Computed values

GaN, Ge-Li pair (Ge_Ga–Li_Ga), charge +1, spin 1, about C1 symmetry, nucleus: Ge with 4 N at 1.83 to 1.90 Å, part of the defect, 3.87 Å from the atom with the most spin / DD-PBE0 on HSE06 geometries (remark: the isotropic part lacks core polarization) / isotropic ⁷³Ge hyperfine coupling a: 0.43 MHz / axial ⁷³Ge hyperfine coupling b (A∥ = a + 2b): -0.04 MHz
bare Ru(0001), one impact of a neutral 75 eV Ar atom, incident along the normal, aimed at a point 0.1 Å from the middle of the widest gap between the top atoms, on a line that passes 1.46 Å from Ru at the top and 1.58 Å from Ru at the top, slab at 0 K, depths below the host's highest atom, negative above it / r²SCAN molecular dynamics (remark: one trajectory, not a mean) / gain in potential energy (at 22.5 fs): 29.33 eV / gain in potential energy (at 27.3 fs): 32.07 eV / gain in potential energy (at 30.5 fs): 44.99 eV / gain in potential energy (at 40 fs): 20.23 eV / gain in potential energy (at 62.2 fs): 27.91 eV / gain in potential energy (at 92.5 fs): 43.33 eV
Si3H8* → SiH3SiHSiH3* + H* on I-precovered, Si-terminated NbSi2(10-12) (5.2 I/nm²), 1.53 nm² cell / harmonic transition-state theory on optB88-vdW//rev-vdW-DF2 (remark: the same calculation in rev-vdW-DF2 missed its lab check on clean surfaces' barriers; the surface itself rearranges; the layer rearranges into a higher form than its reference, and a lower one may exist) / log10 of the backward rate constant in s⁻¹ (300 °C, per site at unit coverages): 5.2
(101)-oriented alpha-cristobalite SiO2 with a silanol number of 4.9 OH/nm2 (all single silanols), reaction Ge-O-H* + ZrCl4 → Ge-O-ZrCl3* + HCl (next cycle's ligand exchange; following O-H* + GeCl4 → O-GeCl3* + HCl and then O-GeCl3* + H2O → O-GeCl2(OH)* + HCl and then O-GeCl2(OH)* + H2O → O-GeCl(OH)2* + HCl and then O-GeCl(OH)2* + H2O → O-Ge(OH)3* + HCl; the grafted Ge is bonded to one O of the surface), 1.63 nm² cell / r²SCAN+rVV10 / highest occupied level of the slab (after the step, with any gaseous product gone, relative to vacuum): -7.83 eV / lowest unoccupied level of the slab (after the step, with any gaseous product gone, relative to vacuum): -2.97 eV / change in the cell's outward dipole (after the step, with any gaseous product gone, from the surface before the step): -0.36 e Å